DFT results

## reaction Ti(CH3CH(CH3)O)N* → Ti(CH3CH(CH3)O)* + N* on N/Ti-terminated TiN(100)
optB88-vdW//rev-vdW-DF2 results
remark: the same calculation in rev-vdW-DF2 missed its lab check
barrier height from the adsorbed reactant to the transition state: 3.38 eV